We ran PBEsol on lutetium copper oxide (LuCuO₂) (R3̄m, No. 166) and found that its calculated smallest direct gap is 2.666 eV.
When K₂BiOF₅ (I4mm, No. 107) is calculated with HSE06, the lowest optical phonon at the zone centre (negative if imaginary) is -51.22 cm⁻¹.
We ran PBEsol+SOC on HfVSi2O7 (C2) (at 3 GPa) and found that its net magnetic moment is 0.27 μB/atom.
When In3Ga3Al2N8 (R3m) is calculated with HSE06, the calculated band gap is 1.44 eV.
When MgPb₂SnSeS₃ (Pm, No. 6) is calculated with SCAN, the energy of mixing from MgPb2SnS4 and MgPb2SnSe4 in the P2/m structure is 1.373 meV/atom.
When Hg₂SnGeAs₄ (I4̄2m, No. 121) is calculated with PBEsol, the calculated band gap is 0.00 eV.
When intermetallic Ti₃Ru (Immm, No. 71) is calculated with HSE06, the bulk modulus is 165 GPa.
We ran r2SCAN on Ga₃B₂As₄Sb (R3m, No. 160) and found that its lattice constant a is 3.834 Å, its lattice constant c is 47.54 Å, its density is 5.370 g/cm³ and its mean distance to the nearest neighbour is 2.266 Å.
We ran PBEsol on intermetallic PtCuAl₂ (Cmme, No. 67) and found that its phonon-limited resistivity at 300 K is 11.8 μΩ cm.
When Rb₃K₃Te₂SSe₃ (R3, No. 146) is calculated with SOGGA11, the mean electron effective mass is 0.58 m_e.
We ran r2SCAN on ZrTi3C2S2 (P3m1) and found that its phonon-limited resistivity at 300 K is 18.2 μΩ cm.
In experiments on IrO2 (P42/mnm), a = 4.499, c = 3.146 Å (rutile) and the density is 11.7 g/cm³. When IrO2 (P42/mnm) is calculated with r2SCAN, the lattice constant a is 4.488 Å, the lattice constant c is 3.161 Å, the density is 11.70 g/cm³, the mean distance to the nearest neighbour is 1.958 Å and the mean distance from Ir to its 6 nearest neighbours is 1.982 Å.
We ran rVV10+SOC on Ga3AlP2Sb2 (Cmm2) (+1.5% uniaxial strain along [001]) and found that its volume is 25.7 Å³/atom.
We ran PBEsol on AuInTe4 (C2/m) (-1.5% biaxial strain in the (001) plane) and found that its lowest optical phonon at the zone centre (negative if imaginary) is -28.40 cm⁻¹.
When W3Mo3Pt2 (P-4m2) is calculated with PBEsol (remark: without LO-TO splitting), the highest zone-center phonon frequency is 228 cm-1.
We ran MACE-MPA-0 (machine-learned potential) on intermetallic PtIr₂Cu₃ (P6̄m2, No. 187) and found that its volume is 13.5 Å³/atom.